Simulation summary

cuprite Cu2O
functional: MS2
calculated widest gap near the Fermi level: 0.720 eV
calculated gap between filled and empty levels: 0.720 eV
measured: band gap = 2.0 eV (bulk)

monoclinic ReMo3S4Se4 [Pm], point defect Br_S (site 2 of 4), 25% Br
functional: r2SCAN+rVV10
density of states within about 0.4 eV of the Fermi level: 0.203 states/eV per atom